* Mg5ZnO6 (space group P-6m2): PBE0-1/3 reflectance (589 nm) 5.359 %, refractive index at 589 nm 1.603, Im(ñ) at 589 nm 0.000, refractive index at 193 nm 1.833, Im(ñ) at 193 nm 0.166